DFT results

crystal & space group & theory & result & measured \\
\hline
NiNb₄P & P4/nbm, #125 & r²SCAN & crystallographic density Dx 8.18 g/cm3; cohesion energy 6.23 eV per atom; DOS(EF) 0.751 per eV per atom & - \\
CaBaTe₂S₆ & R3, #146 & r2SCAN+rVV10 & crystallographic density Dx 3.63 g/cm3; ΔE vs. competing phases 69 meV/atom; cohesion energy 3.76 eV per atom & - \\
Cu₂TaRb₅P₄ & P2₁/c, #14 & r²SCAN & crystallographic density Dx 3.95 g/cm3; ΔE vs. competing phases 18 meV/atom; cohesion energy 3.25 eV per atom & - \\
MnLi₂O₃ & Immm, #71 & r2SCAN+U & crystallographic density Dx 4.03 g/cm3 & MnLi2O3 (monoclinic, C2/m): density 3.9 g/cm³ \\